B3LYP-D4/C-PCM gives the fourth intermediate in the aqueous cleavage of the Si-N bond of SiF3-NHSi(OH)3 (a cluster model of silicon nitride) by H3PO4 (3 further explicit waters, etchant at 1 mol/L, associative path; at this point: adduct) a Si–N distance to the leaving group of 2.004 Å.

B3LYP-D4/C-PCM gives the first transition state in the aqueous cleavage of the Si-N bond of SiF$_3$-NHSiH$_3$ (a cluster model of silicon nitride) by water (2 further explicit waters, in pure water, associative path; at this point: Si-O forms) a Si–N distance to the leaving group of 1.674 Å, an imaginary frequency (absolute value) of 35 cm^-1, a forming Si–O bond distance of 3.023 Å and a ∠(forming bond, bond to LG) of 70 degrees.

B3LYP-D4/C-PCM predicts that the sixth transition state in the aqueous cleavage of the Si-N bond of Si(OSiH3)2(NH2)-NHSiH3 (a cluster model of silicon oxynitride) by F⁻ with NH4⁺ (3 further explicit waters, etchant at 1 mol/L, its parts already together, associative path; at this point: Si-N breaks) has a Si–N distance to the leaving group of 2.851 Å and an imaginary frequency (absolute value) of 56 cm^-1.